- Be$_2$CdSe$_3$ (#43), (010) slab, 5.8 Å film: DFT-PBEsol ionisation energy 5.68 eV
- Fr$_2$MoOCl$_5$ (#107), (100) slab, 14.5 Å film: DFT-PBEsol ionisation energy 5.26 eV
- Ag$_2$TeI$_4$ (#87), (100) slab, 12.0 Å film: WC ionisation energy 5.88 eV
- SrSnS$_2$ (#11), (110) slab, 8.8 Å film: DFT-HSE06 ionisation energy 3.87 eV